Formula; Space group; System; Theory; Remark; Result
α-Mn2O3; Ia-3; +1.5% uniaxial strain along [001]; MACE-MPA-0 (machine-learned potential); -; "energy relative to the unstrained cell 0.786 meV/atom; uniaxial stress, positive in tension 1.733 GPa"
Bi3SbTe6; -; 2D form, +2% biaxial strain in its plane; PBEsol; -; "energy relative to the unstrained cell 5.519 meV/atom; mean in-plane stress, positive in tension 1.332 N/m"
corundum-type Ga2O3; -; -0.8% biaxial strain in the (0001) plane; MACE-MPA-0 (machine-learned potential); -; "energy relative to the unstrained cell 1.696 meV/atom; mean in-plane stress, positive in tension -3.445 GPa"
ordered GaTe0.5Se0.5; R3m; -1.5% biaxial strain in the (0001) plane; LDA; -; "energy relative to the unstrained cell 3.823 meV/atom; mean in-plane stress, positive in tension -1.591 GPa"
Ga5AlN4P2; Cm; +2% biaxial strain in the (001) plane; PBE; -; "energy relative to the unstrained cell 7.867 meV/atom; mean in-plane stress, positive in tension 4.380 GPa"
marcasite-type RuP2; Pnnm; +3% biaxial strain in the (100) plane; CHGNet 0.3.0 (machine-learned potential); doubtful: it relaxed to a cell whose proportions differ from the given one's by over 8%; "energy relative to the unstrained cell 3.234 meV/atom; mean in-plane stress, positive in tension 1.131 GPa"
β-MnAu; -; -3% biaxial strain in the (111) plane; SevenNet-l3i5 (machine-learned potential); -; "energy relative to the unstrained cell 16.57 meV/atom; mean in-plane stress, positive in tension -5.131 GPa"
β-BeO; -; +2% biaxial strain in the (001) plane; r2SCAN; -; "energy relative to the unstrained cell 7.459 meV/atom; mean in-plane stress, positive in tension 8.333 GPa"
Sn3Si4Ge7; R3m; +1% biaxial strain in the (0001) plane; GFN1-xTB (tight binding); -; "energy relative to the unstrained cell 1.898 meV/atom; mean in-plane stress, positive in tension 1.229 GPa"
Ti2Pt2GeSi; R3m; +1% biaxial strain in the (11-20) plane; PET-MAD-S 1.6+D3(BJ) (machine-learned potential); -; "energy relative to the unstrained cell 2.766 meV/atom; mean in-plane stress, positive in tension 2.680 GPa"
MgZn5O6; Cm; -3% uniaxial strain along [100]; MACE-MPA-0 (machine-learned potential); -; "energy relative to the unstrained cell 3.948 meV/atom; uniaxial stress, positive in tension -3.351 GPa"
GeSnO4; Cmmm; +1.5% uniaxial strain along [010]; PBEsol; -; "energy relative to the unstrained cell 2.676 meV/atom; uniaxial stress, positive in tension 5.634 GPa"